orthorhombic RuCoPtSi6 (Imm2) by PET-OMat-S (machine-learned potential) (remark: doubtful: it relaxed to a cell whose proportions differ from the given one's by over 8%) -> lowest Γ-point phonon frequency excluding acoustic modes (imaginary reported as negative) 82.65 cm^-1
rhombohedral In2CO (R-3m) by MACE-MPA-0 (machine-learned potential) -> lowest Γ-point phonon frequency excluding acoustic modes (imaginary reported as negative) -146.4 cm^-1